Computed values

Within DFT-LDA, InGaAl4N6 (space group Cm) is found to have a conduction-band effective mass of 0.27 m0.
Within GGA-PBE, WVS2Te2 (space group P3m1, no. 156) (under biaxial strain of +1.5% in the (0001) plane) (remark: doubtful: it includes the strain energy of another functional's geometry) is found to have a strain energy E$_{s}$ of -10.26 meV atom⁻¹.